Compound	Symmetry	Functional	Bulk modulus [GPa]	measured
tetragonal In2PSb	P-4m2, No. 115	SevenNet-0 (machine-learned potential)	41	-
D03 AlCu3	-	PET-OMat-S (machine-learned potential)	132	-
rutile HfO2	-	LDA	243	HfO2 (PbCl2 type, Pnma): bulk modulus = 340 GPa
Mg2Cd4ZnSe7	R3m	PET-OMAD-S (machine-learned potential)	51	-
cubic TiSi3Ge4	P-43m, No. 215	SevenNet-0 (machine-learned potential)	79	-
Al2NP	R3m	MACE-MPA-0 (machine-learned potential)	113	-
trigonal HgCd5S5Se	P31m, No. 157	PBEsol	59	-
monoclinic Co3Fe3AsP2	Pm, No. 6	MACE-MPA-0 (machine-learned potential)	187	-
cubic SnAgEr	F-43m, No. 216	SevenNet-0 (machine-learned potential)	73	-
Fe3MnB2	Fmm2	PET-OMat-S (machine-learned potential)	155	-
CaAl2Si2-type Mg2BaAs2	-	MACE-MPA-0 (machine-learned potential)	51	-
rhombohedral Li2Na2SSe	R3m, No. 160	SevenNet-0 (machine-learned potential)	28	-
Zn3Sb2P4	P-43m	MACE-MPA-0 (machine-learned potential)	53	-
trigonal ZnHgSe2	P3m1, No. 156	PBEsol	56	-
orthorhombic Al3PAs2	Imm2, No. 44	GFN1-xTB (tight binding)	68	-
orthorhombic MgCaAsBr	Pmm2, No. 25	PBEsol	22	-